DFT results

1. distorted cubic TaN(100) without adsorbates, Al atom (bonded to 3 Cl, and to N of the surface) of intact adsorbed AlCl3, coverage 0.65 per nm²: r2SCAN ΔSCF on r2SCAN+rVV10 geometries (remark: its lab check passed, but had no case like this; the thin slab distorts; the surface is metastable, as it has a lower form; the slab is probably too thin, so it may be 0.4 eV off; its calibration, in a metal, may not carry over) E_B(Al 2p3/2) (E_F = 0, calibrated to one experimental line) 75.48 eV
2. bare (111)-oriented aluminum surface, surface Al atom (bonded to 2 Al, and to 2 O and Cl of the adsorbate; 1.2 Å above the adsorbate-free surface's top heavy atom) beside reacted MoO2Cl2 (split into ClMo (on Al), 2 × O (on Al) and Cl (on Al)), coverage 0.91 per nm²: r2SCAN ΔSCF on r2SCAN+rVV10 geometries (remark: its lab check passed, but had no case like this; other products may be lower) E_B(Al 2p3/2) (E_F = 0, calibrated to one experimental line) 73.85 eV, Al 2p3/2 BE shift from the substrate signal 1.20 eV, initial-state contribution to the Al 2p3/2 core-level shift relative to the substrate peak 0.57 eV, final-state relaxation term in BE(Al 2p3/2) − BE(substrate Al 2p3/2) 0.63 eV
3. β-Si3N4(0001) slab terminated by 6.0 NH2 and 6.0 NH per square nanometer of surface, Al atom (in AlCl2; bonded to 2 Cl, and to 3 N of the surface) of the adsorbed product of the step N-H* + AlCl3 → N-AlCl2* + HCl, coverage 0.67 per nm²: r2SCAN ΔSCF on r2SCAN+rVV10 geometries (remark: its lab check passed, but had no case like this; its calibration, in a metal, may not carry over; the product may have lower forms) aluminum 2p3/2 ionisation energy referred to the adsorbate-free surface's vacuum level after calibration against a single measured line 78.40 eV
4. AlN(0001) with 0.75 F per top-layer Al atom, surface Al atom (bonded to 3 N, and to Cl of the adsorbate; 1.8 Å below the adsorbate-free surface's top heavy atom) beside reacted SiCl4 (split into Cl3Si (on F) and Cl (on Al)), coverage 1.00 per nm²: PBEsol ΔSCF on r2SCAN+rVV10 geometries (remark: its lab check passed, but had no case like this; the slab has an unscreened polarization field; the slab's own field lowers the top's lines by roughly 0.55 eV against the substrate's; its calibration, in a metal, may not carry over; other products may be lower) aluminum 2p3/2 ionisation energy referred to the adsorbate-free surface's vacuum level after calibration against a single measured line 80.42 eV
5. bare Ir(111), Al atom (in C3H9AlN; bonded to N, and to 3 Ir of the surface) of reacted AlH3(NMe3) (split into C3H9AlN (on Ir) and 3 × H (on Ir)), coverage 0.98 per nm²: RPBE ΔSCF on r2SCAN+rVV10 geometries (remark: its lab check passed, but had no case like this; its calibration, in a metal, may not carry over; other products may be lower) E_B(Al 2p3/2) (E_F = 0, calibrated to one experimental line) 73.62 eV
6. bare α-Al2O3(0001): r2SCAN ΔSCF on r2SCAN+rVV10 geometries (remark: its calibration, in a metal, may not carry over) BE(Al 2p3/2) relative to E_vac for interior atoms ~3 Å beneath the surface (single-line experimental calibration) 78.69 eV
7. pristine RuAl (110) facet, surface Al atom (bonded to 6 Ru and 4 Al, and to Cl of the adsorbate; 0.1 Å below the adsorbate-free surface's top heavy atom) beside intact adsorbed WCl6, coverage 1.00 per nm²: r2SCAN ΔSCF on r2SCAN+rVV10 geometries (remark: its lab check passed, but had no case like this; its calibration, in a metal, may not carry over; at best metastable, as a reacted form is lower) E_B(Al 2p3/2) (E_F = 0, calibrated to one experimental line) 72.18 eV
8. pristine NiAl (110) facet, surface Al atom (bonded to 6 Ni and 2 Al, and to N of the adsorbate; 0.4 Å above the adsorbate-free surface's top heavy atom; one of 2 alike) beside intact adsorbed Hf(NMe2)4, coverage 1.08 per nm²: r2SCAN ΔSCF on r2SCAN+rVV10 geometries (remark: its lab check passed, but had no case like this; its calibration, in a metal, may not carry over) E_B(Al 2p3/2) (E_F = 0, calibrated to one experimental line) 72.62 eV
9. α-cristobalite SiO2(101) with 4.9 single silanols per nm², Al atom (bonded to 4 C) of intact adsorbed Al2Me6, coverage 0.61 per nm²: PBEsol ΔSCF on r2SCAN+rVV10 geometries (remark: its lab check passed, but had no case like this; partly dissociated, with a bond stretched by over 18%; its calibration, in a metal, may not carry over) aluminum 2p3/2 ionisation energy referred to the adsorbate-free surface's vacuum level after calibration against a single measured line 78.03 eV
10. Si(100)-p(2×2) (clean, buckled dimers), Al atom (in CH3AlCl; bonded to C and Cl, and to 2 Si of the surface) of reacted AlMe2Cl (split into CH3AlCl (on Si) and CH3 (on Si)), coverage 0.85 per nm²: r2SCAN ΔSCF on r2SCAN+rVV10 geometries (remark: its lab check passed, but had no case like this; its calibration, in a metal, may not carry over; other products may be lower) aluminum 2p3/2 ionisation energy referred to the adsorbate-free surface's vacuum level after calibration against a single measured line 77.87 eV
11. bare (0001)-oriented ruthenium surface, Al atom (in CH3AlCl; bonded to C and Cl, and to 3 Ru of the surface) of reacted AlMeCl2 (split into CH3AlCl (on Ru) and Cl (on Ru)), coverage 0.99 per nm²: r2SCAN ΔSCF on r2SCAN+rVV10 geometries (remark: its lab check passed, but had no case like this; its calibration, in a metal, may not carry over; other products may be lower) E_B(Al 2p3/2) (E_F = 0, calibrated to one experimental line) 72.42 eV
12. OH-terminated amorphous InGaZnO4 (6.9 OH nm⁻²), Al atom (bonded to 3 C, and to O of the surface) of intact adsorbed AlMe3, coverage 0.86 per nm²: HSE06 ΔSCF on r2SCAN+rVV10 geometries (remark: its lab check passed, but had no case like this; one small patch, and a learned potential made the glass; the surface is metastable, as it has a lower form; its calibration, in a metal, may not carry over; at best metastable, as a reacted form is lower) aluminum 2p3/2 ionisation energy referred to the adsorbate-free surface's vacuum level after calibration against a single measured line 76.96 eV